{"compound": "InGaZnO4 in the amorphous state", "system": "O atom (neighbours Ga at 1.89 Å (which has 4 O), Zn at 2.00 Å (4 O), Zn at 2.12 Å (4 O), Zn at 2.13 Å (4 O); 2.41 Å from the defect) at an O vacancy (charge 0; the missing O was bonded to 1 In and 3 Zn; nearest metals In at 1.5 Å, Zn at 2.0 Å, Zn at 2.1 Å, Zn at 2.2 Å and Ga at 3.9 Å), spectrum broadened by 1 eV, photon energies calibrated using the experimental ZnO peak", "method": "r2SCAN with half a core hole", "remark": "such values missed their lab check; a learned potential made the glass", "O K-edge absorption onset at a cross section of 0.25 Mb [eV]": 532.19, "centre of gravity of the oxygen K-edge X-ray absorption spectrum over 528–548 eV [eV]": 538.58, "E_peak (O K-edge XAS, peak 1 of 3) [eV]": 535.6, "absorption peak position E_peak at the O K edge (peak 2 of 3) [eV]": 538.8, "O K-edge XAS peak energy E_peak (3rd of 3) [eV]": 544.8}